Calculated properties

r2SCAN molecular dynamics predicts that the recoil ejection of Ti from the surface of initially bare TiN(100), with N replaced by 2 O at 5.6 per nm² (kick along the outward normal to the Ti atom, which has 1 Ti-N and 4 Ti-O bonds to the surface and is outermost, 0.71 nm² cell at 0 K) (remark: not checked against measurements; the free atom's calculated spin isn't the real one's) has an estimated outward kinetic energy Ek retained by the titanium atom after ejection by a recoil of 14.67 eV of 0.35 eV.

PBE0-D3(BJ)//ωB97X-D3(BJ) predicts that the gas-phase abstraction MoH2(EtCp)2 + NH2 → MoH(EtCp)2 + NH3 (remark: the same calculation in ωB97M-V missed its lab check on activation energies) has a ΔH‡ (298 K, doublet path, vs. separated reactants) of -15.7 kJ mol⁻¹.

PBE0-D3(BJ)//ωB97X-D3(BJ) gives the reactant complex of the oxidative addition Ir(Me-amd)(CO)2 + H2O → IrH(Me-amd)(OH)(CO)2 in the gas phase (singlet; Me-amd: N,N'-dimethylacetamidinate) (remark: not checked against measurements) a ΔH(298 K) relative to separated reactants of -23.4 kJ mol⁻¹.

rev-vdW-DF2//r2SCAN+rVV10 predicts that the etch step (*Ge)GeCl3 + HCl(g) → *GeH + GeCl4(g) (HCl breaking the last Ge-Ge back bond; once the site has reacted with 2 Cl2) on Si0.5Ge0.5(100)-(2×1):Cl (one Cl per dimer atom) (Ge–Cl = 2.17/2.17/2.18 Å and Ge–Ge = 2.57 Å at the reacting Ge before scission of its 2.57 Å bond, 1.22 nm² supercell) (remark: r2SCAN+rVV10 missed its lab check on barriers; includes the strain of a crowded layer; one random arrangement of the alloy) has an activation energy from the adsorbed state of 0.62 eV, a ΔE‡ measured from the separated reactants of 0.42 eV and an overall activation energy (maximum energy rise from any state to any later state, desorption included) of 0.62 eV.